Simulation summary

At the r²SCAN+rVV10 level, the reaction O-H* + SiH3(NiPr2) → O-SiH3* + HNiPr2 (first ligand exchange) on Si(100)-2×1 slab with one OH on every dimer atom on one side of the row and one H on every dimer atom on the other (periodic cell with a 1.18 nm² cross section) (remark: not checked against measurements) shows a reactant adsorption energy (negative if bound) of -0.74 eV, an overall reaction energy ΔE (isolated reactants → isolated products) of -0.75 eV, a reaction energy ΔE from non-interacting reactants to adsorbed products, desorption not included of -1.13 eV and an energy cost of releasing the product molecule from the surface into the gas phase of 0.39 eV.